| Formula | Symmetry | Case | Method | Remark | Result |
|---|---|---|---|---|---|
| bare W(110) | - | surface W atom (bonded to 10 W, and to O of the adsorbate; 0.1 Å above the adsorbate-free surface's top heavy atom) beside intact adsorbed iPrOH, coverage 0.88 per nm² | r2SCAN+rVV10 | - | length of the shortest tungsten–tungsten bond 2.75 Å; maximum bond distance r_max(W–W) 3.19 Å; d(W–O_ads) 2.17 Å |
| CH3CH(CH3)NCH2 adsorbate on the Ni/Si-terminated NiSi(111) facet | - | - | rev-vdW-DF2 | this method missed its lab check on binding energies | adsorption free energy in the harmonic approximation at 200 °C and 10 Pa -1.05 eV; adsorption free energy in the harmonic approximation at 300 °C and 10 Pa -0.75 eV; adsorption free energy in the harmonic approximation at 400 °C and 10 Pa -0.46 eV |
| a-Si3N4 with an areal density of 4.3 per nm² for NH2 and 4.3 per nm² for NH | - | reaction N-H* + AlHMe2 → N-AlHMe* + CH4 (AlHMe2 = hydridodimethylaluminium), surface cell area 1.16 nm², p = 10 Pa | transition-state theory on r2SCAN+rVV10 | this method missed its lab check on sticking probabilities; a higher saddle may lie on the way; its edge-sharing tetrahedra may be unusually reactive; one patch of a glass that a learned potential made; the slab has a lower form; with estimated vibrations | log₁₀ of the Arrhenius prefactor for the surface reaction starting from the adsorbed state, in s⁻¹, at 250 °C 13.0; log10 k_fwd (k_fwd in s⁻¹, adsorbed reactant) at 250 °C 2.7 |
| amorphous InGaZnO4 | - | O atom (bonded to 2 In, 1 Ga and 1 Zn; 3.20 Å from the defect) at an O vacancy (charge 0; the missing O was bonded to 2 In and 1 Zn; nearest metals In at 1.7 Å, In at 2.0 Å, Zn at 2.6 Å, Ga at 3.4 Å and Ga at 3.7 Å) | LAK on r2SCAN geometries | such values missed their lab check; a learned potential made the glass | ¹⁷O quadrupolar coupling constant C_Q -1.77 MHz |
| orthorhombic Hf0.5Zr0.5O2 between W(001) electrodes | - | model's only W atom bonded to 13 W and one Hf in the electrode in a stack | PBEsol on r2SCAN geometries | atoms' shifts narrowly missed their lab check; one small model of the interface | W 4f XPS chemical shift in the initial-state picture, measured from the mean line position inside the electrode -0.02 eV |
| an isolated pair of neutral Tc and Ag atoms | - | lowest electronic state found, relative to the separate atoms | scalar-relativistic Hartree-Fock | not checked against measurements | energy relative to the separated atoms at R = 0.35 Å 8115.7 eV; energy relative to the separated atoms at R = 0.4 Å 5566.8 eV; energy relative to the separated atoms at R = 0.45 Å 3959.0 eV; energy relative to the separated atoms at R = 0.5 Å 2914.0 eV; energy relative to the separated atoms at R = 0.6 Å 1672.2 eV; energy relative to the separated atoms at R = 0.7 Å 978.1 eV |
| the reaction SiI2CH3* → CH3* + SiI2* on Si-terminated C49-TiSi2(021) (axes a < c < b) | - | - | optB88-vdW//rev-vdW-DF2 | not checked against measurements; an adsorbate has partly split | reaction energy E_rxn, non-interacting separate adsorbates -0.23 eV |
| α-cristobalite SiO2(101) with 4.9 single silanols per nm² | - | etch step (*O)3GeF + H2O(g) → (*O)2GeF(OH) + *OH (H2O breaking the Ge-O back bond; Ge in place of the reacting Si atom), 1.63 nm² cell | transition-state theory on RPBE//r2SCAN+rVV10 | r2SCAN+rVV10 missed its lab check on barriers; a higher saddle may lie on the way | log10 of the reaction rate per free site in s⁻¹ from the gas phase at 1 Torr and 25 °C -17.0; log10 of the reaction rate per free site in s⁻¹ from the gas phase at 1 Torr and 250 °C -9.0; log10 of the reaction rate per free site in s⁻¹ from the gas phase at 1 Torr and 600 °C -4.6; log10 of the forward rate constant (s⁻¹) at 25 °C, starting from the adsorbed reactant -11.4; log10 of the forward rate constant (s⁻¹) at 250 °C, starting from the adsorbed reactant -1.4; log10 of the forward rate constant (s⁻¹) at 600 °C, starting from the adsorbed reactant 3.8 |
| CpH adsorbed on Al/Ni-terminated NiAl(110) precovered with 6.4 Al(CH3) per nm² | - | slab area 0.94 × 10⁻¹⁴ cm² per cell | rev-vdW-DF2 | this method missed its lab check on clean surfaces; it binds differently on the clean surface | ΔE_ads relative to the clean surface (positive = weaker adsorption) 0.41 eV |
| niobium subnitride | P-31m | interstitial Mo (Mo_{i}) | optB86b-vdW on r2SCAN geometries | not checked against measurements; a lower, disordered structure isn't counted | impurity formation energy of Mo with μ_Mo = E_bulk(Mo) 6.52 eV |
| amorphous Al2O3 with 7.2 OH per nm² | - | full inhibitor layer of CF3COOH (bound by CF3COOH + OH* → C2O2F3* + H2O), 1.11 nm² cell, 3.6 molecules per nm² | ωB97M-V//r2SCAN+rVV10 | r2SCAN+rVV10 missed its lab check on layers' densities and losses; one patch of a glass that a learned potential made; the slab has a lower form | mean ΔE_rxn per molecule -0.66 eV; reaction energy of putting back the most weakly held molecule -0.33 eV |
| reaction RhCp(CO)2(g) + 10 HCOOH(g) → Rh(s) + 17 CO(g) + 15/2 H2(g) + 5 H2O(g) | - | - | rev-vdW-DF2 | this method missed its lab check, putting depositions too far uphill | electronic reaction energy ΔE_r 16.95 eV; ΔG_rxn (200 °C, each gas at 1 bar) 1.97 eV; ΔG_rxn (300 °C, each gas at 1 bar) -0.64 eV; ΔG_rxn (400 °C, each gas at 1 bar) -3.26 eV |
| pristine Ru(0001) | - | reaction AcOH → C2H3O2* + H* (by C-H scission; AcOH = acetic acid), 1.01 nm² of surface per supercell | RPBE//r2SCAN+rVV10 | r2SCAN+rVV10 missed its lab check on barriers | E_a from the adsorbed state 1.09 eV; transition-state energy referenced to the reactants at infinite separation 0.88 eV |
| c-elemental silicon | - | interstitial Ca (Ca_{i}), ground-state structure at each charge state q | DD-r2SCAN | the spin is unsure | relaxation volume in charge state 0 18.8 Å3; biaxial strain coefficient of the formation energy, (001) plane, tensile strain positive, charge state q = 0 -147 meV/%; strain derivative of the defect formation energy for uniaxial stress along [110] (tensile strain positive), charge state 0, minimum over defect orientations -74 meV/%; strain derivative of the defect formation energy for uniaxial stress along [110] (tensile strain positive), charge state 0, maximum over defect orientations -64 meV/% |
| otherwise H-terminated Ge(110) | - | reaction SiH2I2(g) → SiH2I* + I* (dissociative adsorption) at two bonded surface atoms (bare Ge and bare Ge), slab model with a 1.36 nm² lateral cell | r2SCAN+rVV10 | - | d(Si–Ge) at the TS (bond formed) 2.87 Å; d(I–Ge) at the TS (bond formed) 2.79 Å; TS bond length of the Si–I bond that is cleaved 2.59 Å; lower-bound estimate of the transition structure's imaginary frequency 49 1/cm |
| gas-phase dissociative ionization e⁻ + HfCpCl2 → HfCpCl + Cl⁺ + 2 e⁻ | - | - | B2GP-PLYP-D3(BJ)//ωB97X-D3(BJ) | not checked against measurements; a ground state's spin is unsure | 0 K thermochemical limit for the reaction 18.18 eV |